## initially clean amorphous Al2O3 after adsorption of 7.2 HCl/nm², A = 1.11 nm² per surface cell
r2SCAN+rVV10 results
remark: a rebuilt layer, which a real surface needn't reach; from a provisional projection; one patch of a glass that a learned potential made
average H–O ICOHP of added H bonded to 1 O: -8.92 eV
mean H-O bond order (ICOBI) for added H bonded to 1 O: 0.73

## initially bare m-HfO2(-111) after adsorption of 3.1 HF/nm², A = 1.31 nm² per surface cell
r2SCAN+rVV10 results
remark: a rebuilt layer, which a real surface needn't reach; from a provisional projection
average H–O ICOHP of added H bonded to 1 O: -9.26 eV
mean H-O bond order (ICOBI) for added H bonded to 1 O: 0.75

## (0001) face of low quartz (SiO2), initially adsorbate-free and closed by Si–O–Si linkages, with HCl adsorbed to an areal density of 0.7 nm⁻², A = 1.44 nm² per surface cell
r2SCAN+rVV10 results
remark: a rebuilt layer, which a real surface needn't reach; from a provisional projection
average H–O ICOHP of added H bonded to 1 O: -9.63 eV
mean H-O bond order (ICOBI) for added H bonded to 1 O: 0.72

## initially clean wurtzite ZnO(10-10) surface after adsorption of 3.0 HF molecules per nm², A = 1.34 nm² per surface cell
r2SCAN+rVV10 results
remark: from a provisional projection
average H–O ICOHP of added H bonded to 1 O: -8.90 eV
mean H-O bond order (ICOBI) for added H bonded to 1 O: 0.67